Calculated properties

crystal & symmetry & system & method & remark & result \\
\hline
C1 N3 Nb1 V3 & P3m1, trigonal & - & PET-OMat-S (machine-learned potential) & without LO-TO splitting & highest-frequency Γ mode without LO–TO splitting 727 cm⁻¹ \\
Sc2ZnGeN4 & I-4 & +1.6% biaxial strain in the (110) plane & PBEsol & - & mean atomic volume 12.9 Å³/atom \\
Pt1 Ru1 & P4/mmm, tetragonal & - & r²SCAN+rVV10 & - & mean atomic volume 14.3 Å³/atom \\
Ca1 K2 S4 Sn2 & C2/m, monoclinic & - & LDA & doubtful: it includes the strain energy of another functional's geometry & formation energy from the elements -1.19 eV per atom \\
Nb7 Ta2 & C2/m, monoclinic & biaxially strained by +2% in the (100) plane & HSE06 & doubtful & ΔE vs. the undeformed cell 3.242 meV per atom \\
As2 Ga5 N2 Sb1 & R3m, rhombohedral & - & r2SCAN & without LO-TO splitting & highest-frequency Γ mode without LO–TO splitting 616 cm⁻¹ \\
ZrRh2Li & P4/mmm & +1.2% shear strain between [110] and [001] & HSE06 & - & density of states within about 0.2 eV of the Fermi energy 0.354 states/eV per atom; Fermi velocity averaged over the Fermi surface 6.471 10⁵ m/s; ΔE vs. the undeformed cell 0.417 meV per atom; shearing stress 0.771 GPa \\
C2 Hf3 & R3m, rhombohedral & - & HSE06 & doubtful: it includes the strain energy of another functional's geometry & formation energy from the elements -0.85 eV per atom \\
Ti5 W3 & P4/mmm, tetragonal & - & PBEsol & without LO-TO splitting & highest-frequency Γ mode without LO–TO splitting 278 cm⁻¹ \\
Cs2PbClBr5 & I4mm & - & PBEsol & without LO-TO splitting & highest-frequency Γ mode without LO–TO splitting 232 cm⁻¹ \\
Ga2 Ni1 Rh3 & P2/m, monoclinic & with the lattice vectors of Rh3PtGa2 & PBEsol & - & magnetic moment 0.05 μ_B/atom \\
Au2 Ce1 Mg1 & Fm-3m, cubic & - & PBEsol & doubtful & Fermi velocity averaged over the Fermi surface 1.944 10⁵ m/s \\